First-principles data

crystal & symmetry & case & theory & remark & result \\
\hline
hydroxylated m-HfO2(-111) with terminal and bridging OH coverages of 2.3 and 2.3 nm⁻² & - & B atom (bonded to 3 Cl, and to O of the surface) of intact adsorbed BCl3, coverage 0.76 per nm² & HSE06 ΔSCF on r2SCAN+rVV10 geometries & not checked against measurements; a bond of the surface opens & core-level B 1s binding-energy shift (relative to B bonded to 3 Cl in gaseous BCl3) -2.14 eV \\
gas-phase dissociative electron attachment e⁻ + IrMe(CO)3 → Ir(CO)3 + CH3⁻ & - & - & PBE0-D3(BJ)//ωB97X-D3(BJ) & not checked against measurements & thermochemical threshold energy at 0 K 2.81 eV \\
cluster of 3 Ir atoms on a WSe2 monolayer & - & lowest form found, unreacted with the surface & r2SCAN+rVV10 & this method missed its lab check; rests on an intact structure that is metastable against reacting with the surface & energy to detach one atom as an isolated adatom 2.41 eV \\
aqueous conversion of [Ca(H3SiO4)(H2O)6]⁺ (pentagonal bipyramidal, singlet, ligand bound by 1 O, protonated at O ×3) to [Ca(H3SiO4)(H2O)7]⁺ (square antiprismatic, singlet, ligand bound by 1 O, protonated at O ×3) & - & balanced by liquid water; ligand, in any protonation state: silicate & PBE0-D3(BJ)/SMD//B3LYP-D4 with no outer waters & not checked against measurements & standard Gibbs energy change at 25 °C 8.3 kJ/mol \\
reaction ZrCl4(g) + SiH4(g) → Zr(SiH3)Cl3(g) + HCl(g) & - & - & ωB97X-D3(BJ) & - & activation entropy at 298 K and 1 bar (from separated reactants, singlet path) -122.5 J/(mol K); zero-point contribution to the activation enthalpy (from separated reactants, singlet path) -2.8 kJ/mol \\
amorphous In-Ga-Zn oxide (In:Ga:Zn = 1:3:2) & - & Ga atom (bonded to 4 O; 2.59 Å from the defect) at interstitial H (charge -1; as a hydroxyl; nearest metals Zn at 2.6 Å, Ga at 2.6 Å, Ga at 2.7 Å, In at 3.3 Å and In at 3.3 Å) & HSE06 on r2SCAN geometries & such values missed their lab check; a learned potential made the glass; metals trap two of the electrons, and in HSE06 such forms are almost never as stable as charge +1 & quadrupole coupling C_Q of ⁷¹Ga 10.6 MHz \\
interstitial nitrogen just below the iridium (111) surface & - & the most weakly bound atom of an adsorbed layer of 10.3 N atoms/nm² (6 per cell), with the others left on the surface, most stable site up to 2.15 Å deep & RPBE on rescaled rev-vdW-DF2 geometries & the same calculation in rev-vdW-DF2 missed its lab check on pure metals; reference state: metastable, as a structure with two adatoms bonded lies lower & energy relative to N on the surface 0.88 eV \\
OH-terminated disordered RuO2 layer on Ru(0001) at 3.8 OH/nm², modelling native ruthenium oxide & - & reaction O-H* + MoOCl4 → O-MoOCl3* + HCl, 1.57 nm² cell, gas at 10 Pa & transition-state theory on rev-vdW-DF2//r2SCAN+rVV10 & not checked against measurements; its electronic state is in doubt; one patch of a glass that a learned potential made; other bonds change too; with estimated vibrations & Arrhenius activation energy of desorption of the gaseous product (250 °C) 0.38 eV; log10 of the rate constant of desorption of the gaseous product in s⁻¹ (250 °C) 11.5 \\
the aqueous equilibrium [CoF3(H2O)2]⁻ ⇌ [CoF3(OH)]²⁻ + H2O + H⁺ & - & - & ωB97M-V/SMD//B3LYP-D4 with no outer waters and a literature proton hydration energy & this method missed its lab check; the method's mean absolute error on like measurements is 4.1 log units & pKa at 25 °C 10.5; standard Gibbs energy of reaction at 25 °C 59.9 kJ/mol \\
amorphous InGaZnO4 & - & O atom (bonded to 1 In and 2 Ga; 2.89 Å from the defect) at an O vacancy (charge 0; the missing O was bonded to 1 Ga and 3 Zn; nearest metals Zn at 1.7 Å, Zn at 1.8 Å, Ga at 1.8 Å, Zn at 2.6 Å and In at 3.4 Å) & HSE06 on r2SCAN geometries & such values missed their lab check; a learned potential made the glass & quadrupole coupling C_Q of ¹⁷O 5.95 MHz \\
gaseous InH2Ph & - & name: dihydrido(phenyl)indium & binary-encounter-Bethe (BEB) theory on Hartree-Fock orbitals with an ωB97M-V threshold & not checked against measurements & total electron-impact ionization cross section at 10 eV 0.321 Å²; total electron-impact ionization cross section at 12 eV 1.37 Å²; total electron-impact ionization cross section at 15 eV 3.33 Å²; total electron-impact ionization cross section at 20 eV 6.95 Å²; total electron-impact ionization cross section at 30 eV 12.1 Å²; total electron-impact ionization cross section at 50 eV 16.4 Å² \\
the reaction N2H4* → 2 NH2* on N/Ti-terminated TiN(100) & - & - & RPBE//rev-vdW-DF2 & not checked against measurements & reaction energy (each species adsorbed separately) -1.76 eV \\
N atom adsorbed on Rh(111) at a F precoverage of 13.9 nm⁻² & - & 1.01 nm² cell & rev-vdW-DF2 & - & shortest bond from adsorbate N to surface Rh 1.89 Å \\
the gas-phase reaction SiCl3(CH2CH2CH3) + cyclo[OSiH2OSiH2OSiH2OSiH2] → SiCl2(CH2CH2CH3)(OSiH2OSiH2OSiH2OSiH2Cl) & - & second reactant: a molecular model of a siloxane ring of four Si; surface modeled: silica & PW6B95-D3(BJ)//ωB97X-D3(BJ) & not checked against measurements & reaction enthalpy at 298 K -38.5 kJ/mol \\
otherwise H-terminated 4H-SiC(000-1) with bilayer steps & - & reaction AlCl3(g) → AlCl2* + Cl* (dissociative adsorption; AlCl2 goes to the Si atom and Cl to the C atom) at an atom of a step's edge and a top atom bonded to it (bare Si and bare C), 2.62 nm² cell & rev-vdW-DF2//r2SCAN+rVV10 & not checked against measurements & adsorption energy before reaction (negative if bound) -3.12 eV; reaction energy (from the separated reactants to the product) -1.06 eV \\
Ru(0001) (clean surface) & - & hexafluoroacetylacetone (enol) adsorbed, 1.01 nm² cell & rev-vdW-DF2//r2SCAN+rVV10 & this method missed its lab check on desorption & molecular adsorption energy (negative if bound) -2.21 eV \\
isolated neutral B–Tc atom pair & - & lowest electronic state found, the interaction energy over the bare nuclei's repulsion & scalar-relativistic r2SCAN & not checked against measurements & screening function (0.125 Å apart) 0.400; screening function (0.15 Å apart) 0.347; screening function (0.2 Å apart) 0.272; screening function (0.25 Å apart) 0.220; screening function (0.3 Å apart) 0.176; screening function (0.35 Å apart) 0.140 \\
amorphous In-Ga-Zn oxide (In:Ga:Zn = 2:1:3) & - & Zn atom (neighbours O at 1.92, 1.93, 1.99 and 2.14 Å; H at 1.88 Å; nearest metal Zn at 2.64 Å; 1.88 Å from the defect) at interstitial H (charge 0; as H on metal; nearest metals Zn at 1.6 Å, Zn at 1.7 Å, Zn at 1.9 Å, Zn at 3.2 Å and Zn at 3.2 Å) & HSE06 on r2SCAN geometries & a learned potential made the glass; the structure isn't a minimum in HSE06; the isotropic part lacks core polarization; this form is never the stable one in HSE06 & isotropic ⁶⁷Zn hyperfine coupling -21.3 MHz; principal ⁶⁷Zn hyperfine value (smallest in size) -14.4 MHz; principal ⁶⁷Zn hyperfine value (middle in size) -23.8 MHz; principal ⁶⁷Zn hyperfine value (largest in size) -25.6 MHz \\
SiO2 on polar GaN surfaces & - & N atom (bonded to 4 Ga at 1.91 to 2.08 Å; 2.3 Å from the defect's centre; 3.3 Å into the GaN from the interface at the N face (000-1) of GaN) at interstitial H (charge -1; 2.0 Å into the GaN from the interface at the N face (000-1) of GaN) in a stack & r2SCAN ΔSCF on HSE06 geometries & atoms' shifts narrowly missed their lab check; one small model of the interface & core-level N 1s binding-energy shift (relative to the mean line inside the GaN without the defect) -0.68 eV \\
amorphous In-Ga-Zn oxide (In:Ga:Zn = 1:4:1) & - & Zn atom (bonded to 4 O; 2.50 Å from the defect) at an O vacancy holding one H (charge -1; as H on metal; the missing O was bonded to 1 In and 2 Ga; nearest metals Ga at 1.4 Å, In at 1.9 Å, Ga at 2.1 Å, In at 3.4 Å and Ga at 3.5 Å) & DFT-r2SCAN & not checked against measurements; a learned potential made the glass; metals trap two of the electrons, and in HSE06 such forms are almost never as stable as charge +1; without the cell's charged background, about 0.2 eV higher per unit of positive charge; with the core hole its sign may differ & initial-state Zn 1s binding-energy shift (relative to its element's mean in the defect-free film) 0.35 eV; initial-state Zn 1s binding-energy shift (relative to the same atom without the defect) -0.04 eV \\
*SiHCl3 → *SiCl3 + *H over Mo(110) & - & - & rev-vdW-DF2 & not checked against measurements & reaction energy (each species adsorbed separately) -2.13 eV \\
LaIrSi3 & No. 107 & r2SCAN structure & PBEsol + Boltzmann transport with a constant mean free path & the same calculation in r2SCAN missed its lab check & apparent carrier density from the size of the mean Hall coefficient at 295 K 4.63 ×10²² cm⁻³; Hall mobility at 295 K per nm of mean free path 0.695 cm²/(V s) \\
NaHg2 & No. 191 & r2SCAN structure & r2SCAN with spin–orbit coupling + Boltzmann transport with a constant mean free path & the same calculation in r2SCAN missed its lab check; the lattice has imaginary phonons at 295 K in one or more functionals; a component's sign depends on the scattering that is assumed & ordinary weak-field Hall coefficient at 295 K (negative if electron-like) (field along a) 0.616 ×10⁻¹⁰ m³/C; ordinary weak-field Hall coefficient at 295 K (negative if electron-like) (field along c) 0.328 ×10⁻¹⁰ m³/C; ordinary weak-field Hall coefficient at 295 K (negative if electron-like) (averaged over directions) 0.520 ×10⁻¹⁰ m³/C \\
gaseous CrBr4 & - & name: chromium tetrabromide & ωB97M-V//ωB97X-D3(BJ) & a ground state's spin is unsure; spin-contaminated & change in the cation's energy on relaxing from the neutral's geometry -0.14 eV \\